Simulation summary

1. am-InGaZnO4, O atom (bonded to 1 Ga and 2 Zn; 3.12 Å from the defect) at interstitial H (charge -1; as H on metal; nearest metals Ga at 1.6 Å, Ga at 2.1 Å, Zn at 3.3 Å, In at 3.3 Å and Ga at 3.3 Å): r²SCAN (remark: not checked against measurements; a learned potential made the glass; usually not the lowest form at this charge; without the cell's charged background, about 0.2 eV higher per unit of positive charge; with the core hole its sign may differ) O 1s XPS binding energy shift (initial-state approximation) referenced to the mean of all O sites in the defect-free film -0.63 eV, ΔEB(O 1s, initial state) with respect to the same site in the defect-free cell -0.05 eV